Calculated properties

| crystal | space group | system | method | remark | result |
|---|---|---|---|---|---|
| Fe₄CoPd₂Ni | I4/mmm | - | HISS | doubtful: the run may have ended in a false, metastable or unconverged electronic or spin state | average DOS within approximately ±0.4 eV of the Fermi level 0.339 states/eV per atom; electron spin polarization in an energy window around EF -50.86 % |
| CaTi₂O₄ | Cmcm | bismuth at the calcium position, 1 in 6 | r²SCAN | - | average DOS within approximately ±0.4 eV of the Fermi level 0.434 states/eV per atom |
| PdAl₃ | P2₁/m | silicon at the aluminum position (3-fold site), 1 in 36 | GGA-PBEsol | - | average DOS within approximately ±0.4 eV of the Fermi level 0.285 states/eV per atom |
| Hf₂S | P6₃/mmc | - | r2SCAN+SOC | - | average DOS within approximately ±0.4 eV of the Fermi level 0.440 states/eV per atom |
| ZrSbSe | C2/m | - | v2-sregTM | - | average DOS within approximately ±0.4 eV of the Fermi level 0.224 states/eV per atom |
| CaCu₃S₃ | R3̄ | - | HSE | - | average DOS within approximately ±0.4 eV of the Fermi level 0.462 states/eV per atom |
| MoIr3 | P63/mmc | In substituting for Mo, 16.7% In | r2SCAN+rVV10 | - | average DOS within approximately ±0.4 eV of the Fermi level 0.494 states/eV per atom |
| La₈Ir₃PdAu₄ | R3̄m | - | r2SCAN+SOC | - | average DOS within approximately ±0.4 eV of the Fermi level 0.564 states/eV per atom |
| L12 Ni₃Ge | - | zinc at the germanium position, 1 in 8 | r²SCAN | - | average DOS within approximately ±0.4 eV of the Fermi level 0.771 states/eV per atom |
| V₄Mo₃ | R3̄m | - | HSE | - | average DOS within approximately ±0.4 eV of the Fermi level 0.780 states/eV per atom |
| LaHg₂Tl | Fm3̄m | neutral thallium vacancy defect, 32-atom cell | r²SCAN | - | average DOS within approximately ±0.4 eV of the Fermi level 0.450 states/eV per atom |
| Mg₅Pd | P31m | platinum at the palladium position, 1 in 12 | r²SCAN | - | average DOS within approximately ±0.4 eV of the Fermi level 0.364 states/eV per atom |